| Compound | Case | Theory | Remark | Adsorption energy (negative if bound) [eV] |
|---|---|---|---|---|
| XeF2 adsorbate on the (101) surface of α-cristobalite SiO2 with a single silanol coverage of 4.9 per nm² | non-dissociative adsorption, θ = 0.61 nm⁻² | r2SCAN+rVV10 | this method missed its lab check; at best metastable, as a reacted form is lower in r2SCAN+rVV10 | -0.63 |